Zn4GeSiO8 (P3m1) / r²SCAN / effective mass of electrons 0.31 m₀
monoclinic HfO2 (hafnium oxide) (C2/m), under biaxial strain of +1.6% in the (100) plane / vdW-DF2 / effective mass of electrons 1.93 m₀
trigonal ordered Ga0.5Al0.5N (P3m1), under biaxial strain of -0.8% in the (0001) plane / GLLB-SC / effective mass of electrons 0.29 m₀
NaBiTe2 (I41/amd) / GGA-PBEsol / effective mass of electrons 0.06 m₀
trigonal LiSbS2 (P-3m1) / GGA-PBE (remark: doubtful) / effective mass of electrons 0.26 m₀
ZrPtS4 (P2/m) / PBE+D3(BJ) / effective mass of electrons 0.45 m₀
rhombohedral AlB3N2P2 (R3m) / BLYP / effective mass of electrons 0.43 m₀
ZrTi3O8 (C222), -1.2% biaxial strain in the (100) plane / GFN1-xTB (tight binding) (remark: doubtful) / effective mass of electrons 1.22 m₀
CaPbO3 (I4/mcm) / LAK / effective mass of electrons 0.18 m₀
trigonal LaInO3 (lanthanum indate) (P3m1) / PW91 / effective mass of electrons 0.30 m₀
orthorhombic NaH2N, +3% uniaxial deformation along [001] / PBEsol+D3(BJ) / effective mass of electrons 0.40 m₀
ScInGa2O6 (P-3m1) / GGA-PBE / effective mass of electrons 0.29 m₀
monoclinic I2O5 (iodine pentoxide) (P2_1/c), under biaxial strain of -1.5% in the (010) plane / vdW-DF-C09 / effective mass of electrons 0.73 m₀
monoclinic Zn2SO (Cm), shear strain of +4.5% between the [001] and [100] directions / GGA-PBEsol / effective mass of electrons 0.16 m₀
orthorhombic ordered Mg0.25Zn0.75O (Pmm2), under biaxial strain of +0.75% in the (001) plane / BLYP+D3 / effective mass of electrons 0.21 m₀
cubic SrSe (strontium selenide) (Fm-3m), shear strain of +1.2% between the [001] and [110] directions / GGA-PBEsol (remark: doubtful) / effective mass of electrons 0.36 m₀
Hf3SSe5 (R3), -1% biaxial strain in the (0001) plane / rev-vdW-DF2 (remark: doubtful: the gap is so narrow that the bands may be inverted) / effective mass of electrons 0.40 m₀
monoclinic KNaCr2Se4 (C2/m), FM spin arrangement / WC (remark: doubtful) / effective mass of electrons 0.38 m₀
trigonal SbBN2 (P-3m1), +1.5% uniaxial deformation along [0001] / rev-vdW-DF2 (remark: doubtful) / effective mass of electrons 0.57 m₀
tetragonal Ag2HgGeS4 (I-4) / GGA-PBEsol / effective mass of electrons 0.06 m₀
2H-tungsten diselenide, under biaxial strain of +1.5% in the (0001) plane / GGA-PBE / effective mass of electrons 0.53 m₀
trigonal Al3P2As (P3m1) / GGA-PBEsol / effective mass of electrons 0.32 m₀
Tl3AsSe2S (Cm), +1.5% biaxial strain in the (001) plane / GGA-PBEsol (remark: doubtful: the gap is so narrow that the bands may be inverted) / effective mass of electrons 0.26 m₀
tetragonal CdI2 (cadmium iodide) (P4_2/nmc) / PBEsol+D3(BJ) / effective mass of electrons 0.21 m₀